LaInW2O8 in I-4 by DFT-r2SCAN → compression modulus 68 GPa
Mg5Bi2Sb8 in No. 98, temperature: 900, bands: hse06, carriers: electrons, doping: 19 by strained cells' stresses (r²SCAN+rVV10) → AMSET input longitudinal modulus 51 GPa
KAgAl2S4 in No. 61, temperature: 300 by Boltzmann equation in PET-MAD, on a structure that the potential relaxed and DFT didn't → average lattice thermal conductivity at room temperature from the Boltzmann transport equation with a machine-learned potential 0.57 W/m-K, κph at room temperature along the most thermally conductive direction, from the BTE using a machine learning potential (MLP) 0.68 W/m-K, phonon thermal conductivity κph in the direction where it is lowest, from the Boltzmann equation with an ML potential at room temperature 0.48 W/m-K, κL,max/κL,min at room temperature (MLIP, BTE) 1.41, directionally averaged lattice thermal conductivity κL of the isotopically pure crystal at room temperature from the phonon BTE with an ML potential 0.57 W/m-K, mean relative phonon linewidth at room temperature (BTE, machine-learning potential) 7.13 %
NaHg2GaTe4 in I-4 by a learned potential, on a structure that the potential relaxed and DFT didn't → mean atomic volume of the structure optimised with a machine-learned potential and not with DFT 33.44 Å3/atom, MLFF formation energy E_form of the MLFF-optimised structure without DFT re-optimisation -0.406 eV/atom, MLP-predicted formation energy with respect to competing phases for a structure relaxed by the MLP only, without DFT 57 meV/atom
defect chalcopyrite zinc gallium selenide in No. 82 by r²SCAN+rVV10 → net magnetization 0.00 μB per atom
Sc7B8O3 in No. 164 by DFT-r2SCAN → formation energy -1.70 eV/atom
LuAlO3 in P63/mmc by DFT-HSE06 → net magnetization 0.00 μB per atom
TiVTc2 in No. 123 by linear response in r²SCAN → electron-phonon coupling parameter λel-ph 0.41
KNa11Al4F24 in No. 146, (0001) facet by DFT-r2SCAN → specific surface energy 0.41 J m⁻²
KGeB3 in No. 166, temperature: 300 by DFT-r2SCAN → lattice thermal conductivity along the most conductive direction at room temperature (BTE, r2SCAN) 32.37 W/m-K, direction-averaged phonon thermal conductivity of the isotopically pure crystal at room temperature from the Boltzmann transport equation with r2SCAN 29.72 W/m-K, proportion of heat-carrying phonon scattering due to four-phonon interactions in an r2SCAN BTE calculation at room temperature 6.1 %, phonon mean-free-path at a normalised accumulated thermal conductivity of 0.5 at room temperature (Peierls–Boltzmann equation, r²SCAN) 142.8 nm, κ_lat along the a axis at room temperature from the phonon Boltzmann equation in r2SCAN 32.37 W/m-K, κ_lat,b (300 K, BTE, r2SCAN) 32.37 W/m-K
Se8S in C2 by Boltzmann equation in r²SCAN+rVV10 → wave-like tunneling fraction of the lattice thermal conductivity at room temperature from the Boltzmann transport equation with r2SCAN 8.20 %, lattice thermal conductivity anisotropy ratio κ_max/κ_min at room temperature (BTE, r2SCAN) 5.47, worst-direction phonon thermal conductivity kph at room temperature (Boltzmann transport, r2SCAN) 0.64 W/m-K, mean relative phonon linewidth at room temperature (BTE, r2SCAN) 3.19 %, directionally averaged lattice thermal conductivity κL at room temperature from the r2SCAN phonon BTE 1.60 W/m-K
Ga2Te3 (gallium(III) telluride) in No. 122 by r²SCAN+rVV10 → compression modulus 35 GPa
Ag3Au5S4 in No. 166, (10-11) facet by DFT-r2SCAN (remark: may be polar) → specific surface energy 0.52 J m⁻²
Sr21La6O26 in R3m by DFT-r2SCAN (remark: the magnetic order is undecided) → maximum magnetic moment on an individual atom 0.16 Bohr magnetons, magnetization 0.00 T, magnitude of the spin polarization at the Fermi level 0.00 %, energy gain of the FM state over the most stable alternative spin configuration -2 meV per magnetic atom
Pb2GeO6 in No. 150 by DFT-r2SCAN → net magnetization 0.00 μB per atom
MgRu2Ir3 in No. 123 by HSE06, intrinsic part, bands filled at 300 K → spin Hall conductivity (HSE06) 847 ħ/e S/cm, σSH (HSE06, spin ∥ spin current) 133 ħ/e S/cm
Cs4GaAlBi4 in P21/m, temperature: 300 by Boltzmann equation in r²SCAN → mean phonon thermal conductivity at room temperature calculated with the r2SCAN functional 0.27 W/m-K, worst-direction phonon thermal conductivity kph at room temperature (Boltzmann transport, r2SCAN) 0.21 W/m-K, lattice thermal conductivity anisotropy ratio κ_max/κ_min at room temperature (BTE, r2SCAN) 1.66, mean relative phonon linewidth at room temperature (BTE, r2SCAN) 3.93 %, wave-like tunneling fraction of the lattice thermal conductivity at room temperature from the Boltzmann transport equation with r2SCAN 19.27 %
Al20Si4P15 in No. 51, wavelength: 555, thickness: 200 by r²SCAN, from the optical spectrum → Drude plasma frequency 2.52 eV
Ag3Be2AuSi2Se8 in No. 81 by DFT-r2SCAN → cell volume per atom 22.2 Å3/atom
MgAgSb in I-4c2 by r²SCAN+rVV10 → compression modulus 66 GPa
ZnRe2O8 (zinc perrhenate) in No. 164 by DFT-HSE06 → HSE06 mean in-plane hole mass 3.66 m_e
ZnBeO2 in No. 122, temperature: 300 by Boltzmann equation in r²SCAN → mean phonon thermal conductivity at room temperature calculated with the r2SCAN functional 26.7 W/m-K, worst-direction phonon thermal conductivity kph at room temperature (Boltzmann transport, r2SCAN) 23.47 W/m-K, lattice thermal conductivity anisotropy ratio κ_max/κ_min at room temperature (BTE, r2SCAN) 1.20, mean relative phonon linewidth at room temperature (BTE, r2SCAN) 0.89 %, wave-like tunneling fraction of the lattice thermal conductivity at room temperature from the Boltzmann transport equation with r2SCAN 1.14 %
Li2BeSiS4 in P-42c by DFT-r2SCAN → rigidity modulus 28 GPa, Young's modulus E 73 GPa
Cs2BaW2O8 in No. 166, (01-18) facet by DFT-r2SCAN → specific surface energy 0.27 J m⁻²